First-principles data

Crystal & Space group & Functional & Cell volume per atom [Å³ per atom] \\
\hline
Br6 Ge2 V1 & C2/m, monoclinic & r²SCAN+U+rVV10 & 28.2 \\
thallium mercury beryllium fluoride (Tl$_2$HgBe$_2$F$_8$) & R$\bar{3}$m, rhombohedral & r²SCAN+rVV10 & 13.8 \\